K₃Y₂NpTe₆ (C2/m, No. 12), 237Np Mössbauer parameters; r²SCAN+rVV10; isomer shift against NpAl2 (Np) 25 mm/s